Ba2In2O5 [C2/c], Zn substituting for In, 1 in 8
functional: DFT-r2SCAN
net magnetic moment of the simulation cell (spin only): 1 μ_B
largest atomic spin magnetic moment: 0.485 μ_B

NaBaScSi2O7 [P21/m, monoclinic], nitrogen-on-oxygen substitution (site 1 of 5), 1 in every 14 substituted
functional: revPBE0
theoretical occupied-unoccupied gap: 3.926 eV
net magnetic moment of the simulation cell (spin only): 1 μ_B
largest atomic spin magnetic moment: 0.612 μ_B